DFT results

Task: estimate the r²SCAN result for interfacial Sn in the Cu(111)/N-TiN(111) coincidence interface (N-terminated TiN) (areal solute density 1/0.66 nm⁻², commensurate 4:3 surface cells, θ = 30°, ε(TiN) = -2.4%, -2.4%) (remark: this method missed its lab check; an idealized interface, with no sites tried inside the TiN).
Answer: Δ(2γ_int) per solute atom in the Rice-Wang model, solute on the TiN fracture surface (negative = embrittling) -2.56 eV and ΔW_sep (solute on the TiN fracture surface) -0.62 J m⁻²

Q: What does RPBE give for ruthenium impurity at the CSL Σ3 (111)[1-10] symmetric tilt boundary in face-centred cubic rhodium (areal solute density 1/0.75 nm⁻²) (remark: only its sign in r2SCAN was checked against measurements)?
A: The change in ideal work of separation per segregant atom, Rice-Wang thermodynamic model, segregant remaining at its as-fractured site (negative if embrittling) is 0.30 eV.